Calculated properties

Calculations on interstitial H near the interface of SiO2 on the polar faces of Al0.25Ga0.75N (2.6 Å from interface 2 toward the Al0.25Ga0.75N bulk, N-polar Al0.25Ga0.75N(000-1) in contact with SiO2, +1 charge state bonded to 1 N, -1 charge state bonded to 3 Al) with HISS (remark: one site in one model; its depth differs with its charge; the same calculation in HSE06 missed its lab check) yield a (+1/-1) charge transition level above the VBM of Al0.25Ga0.75N of 3.55 eV.
With TASK, we obtain for an Al vacancy near the interface of Al2O3 on Al0.25Ga0.75N(0001) (0.8 Å into the Al0.25Ga0.75N from interface 1, the Ga face, (0001), of Al0.25Ga0.75N against Al2O3, at a site bonded to 3 N + 1 O) (remark: one site in one model; includes a wider rearrangement of the stack; not converged with the cell's size; the same calculation in HSE06 missed its lab check) a (+2/+1) charge transition level above the VBM of Al0.25Ga0.75N of 1.24 eV and a (+1/-1) charge transition level above the VBM of Al0.25Ga0.75N of 1.35 eV.